First-principles data

Calculations on neutral B(i) in Mn2ZnGa in P4/mmm (calculated in a cell of 32 atoms) with PBEsol yield a density of states within about 0.4 eV of the Fermi level of 0.563 states/eV per atom, a spin polarisation near the Fermi level of -30.13 %, a net spin moment of the cell of 39.49 μB and a largest spin moment on one atom of 2.613 μB.
With TM, we obtain for Hf(Sc) in Sc2NbSi2 in P4/mbm (on 1 of 12 sublattice sites) a density of states within about 0.4 eV of the Fermi level of 0.779 states/eV per atom.
Calculations on Ti6C5O in C2/m with r²SCAN yield a density of states within about 0.4 eV of the Fermi level of 0.265 states/eV per atom.
Calculations on Cl(O) (1-fold site) in SrFeCr2O8 in P-3 (on 1 of 24 sublattice sites) with r2SCAN+rVV10 yield a density of states within about 0.4 eV of the Fermi level of 0.209 states/eV per atom, a spin polarisation near the Fermi level of -68.77 %, a net spin moment of the cell of 15 μB and a largest spin moment on one atom of 3.778 μB.
With r2SCAN+SOC, we obtain for neutral Hf(Cu) in HfCu4Al in F-43m (calculated in a cell of 48 atoms) a density of states within about 0.4 eV of the Fermi level of 0.439 states/eV per atom.
Calculations on Li substituting for Ti in L12 TiPt3 in Pm-3m (1 in 8) with HSE06 (remark: doubtful) yield a density of states within about 0.4 eV of the Fermi level of 0.293 states/eV per atom.
Calculations on Ba2Mg3Al in R-3m with HSE06 yield a density of states within about 0.4 eV of the Fermi level of 0.653 states/eV per atom.
Calculations on neutral v(Hf) in a sheet of Hf2TiTe6 (calculated in a cell of 27 atoms) with SOGGA (remark: doubtful) yield a density of states within about 0.4 eV of the Fermi level of 0.472 states/eV per atom.
Calculations on NbSn2Se2S4 in C2/m with rVV10 yield a density of states within about 0.4 eV of the Fermi level of 0.360 states/eV per atom and an energy of mixing from NbSn2S6 and NbSn2Se6 in the C2/m structure of 9.485 meV/atom.
With OFR2, we obtain for LaPt in Cmcm a density of states within about 0.4 eV of the Fermi level of 0.715 states/eV per atom.
With PBEsol, we obtain for Mn5Si3-type Zr5Si3 in P63/mcm a density of states within about 0.4 eV of the Fermi level of 0.517 states/eV per atom.
When Ni3Fe (Pm-3m) is measured, the ordered moment is 2.99 μB (Cu3Au type, for Fe, ordered state). With AM05, we obtain for L12 Ni3Fe in Pm-3m a density of states within about 0.4 eV of the Fermi level of 0.901 states/eV per atom, a spin polarisation near the Fermi level of -60.63 % and a largest spin moment on one atom of 2.828 μB.